GaInSe2 (Pmm2), lead at the gallium position (site 2 of 2), 1/8 substitution by r2SCAN+rVV10 (remark: doubtful) => net μ_spin per cell 0.333 Bohr magnetons, max. atomic spin moment ms 0.057 Bohr magnetons
K2GeCl6 (I4/m), neutral vacant potassium site, supercell size: 36 atoms by PBEsol (remark: doubtful) => net μ_spin per cell 0.383 Bohr magnetons, max. atomic spin moment ms 0.016 Bohr magnetons